DFT results

When Se substituting for S in NbS (P-6m2) (12.5% Se) is calculated with AM05 (remark: doubtful: the cells may differ in a second way, such as a distortion that only some of them made, so their differences needn't come from the stated change), the electronic DOS in a window of about ±0.4 eV centered on the Fermi energy is 0.571 states/eV per atom. We ran HSE06 on CaPt2O4 (P42/mmc) and found that its electronic DOS in a window of about ±0.4 eV centered on the Fermi energy is 0.443 states/eV per atom. When Nb2FeRh9 (P4/mmm) is calculated with r2SCAN, the electronic DOS in a window of about ±0.4 eV centered on the Fermi energy is 0.696 states/eV per atom, the spin polarisation near the Fermi level is 8.34 % and the highest spin moment of any atom is 3.350 μB. We ran r2SCAN on a neutral Pd antisite on the Sn site in CaPd2Sn (#59) (32-atom cell) and found that its electronic DOS in a window of about ±0.4 eV centered on the Fermi energy is 0.401 states/eV per atom. When iridium oxide (IrO2) (#136) is calculated with LDA, the electronic DOS in a window of about ±0.4 eV centered on the Fermi energy is 0.480 states/eV per atom. We ran r2SCAN+SOC on Hf3CuGa3 (C2/m) and found that its electronic DOS in a window of about ±0.4 eV centered on the Fermi energy is 0.528 states/eV per atom. We ran PBEsol on a Ni-for-Cu substitution in LaCuZnGa2 (#119) (1 in 5) and found that its electronic DOS in a window of about ±0.4 eV centered on the Fermi energy is 0.500 states/eV per atom. We ran MVS on Al5S8 (#216) and found that its electronic DOS in a window of about ±0.4 eV centered on the Fermi energy is 0.405 states/eV per atom. When a neutral Mo-site vacancy (site 5 of 7) in Nb3Mo13 (#38) (32-atom cell) is calculated with HSE06, the electronic DOS in a window of about ±0.4 eV centered on the Fermi energy is 0.489 states/eV per atom. We ran AM05 on Ti2Pt3Ni3 (#47) and found that its electronic DOS in a window of about ±0.4 eV centered on the Fermi energy is 0.589 states/eV per atom. When a Be-for-Sn substitution in zeta′-Au5Sn (1 in 4) is calculated with PBEsol, the electronic DOS in a window of about ±0.4 eV centered on the Fermi energy is 0.284 states/eV per atom. When CaMg4Rh (#51) is calculated with r2SCAN, the electronic DOS in a window of about ±0.4 eV centered on the Fermi energy is 0.505 states/eV per atom.